crystal	method	shortest C-Mo distance (adsorbate C, surface Mo) [angstrom]	shortest N-Mo distance (adsorbate N, surface Mo) [angstrom]	shortest H-Mo distance (adsorbate H, surface Mo) [angstrom]	largest C-N bond length inside the adsorbate [angstrom]	largest C-H bond length inside the adsorbate [angstrom]
CH3N(C)CH2 adsorbed on the Mo(110) surface	rev-vdW-DF2	2.05	2.16	2.16	1.47	1.14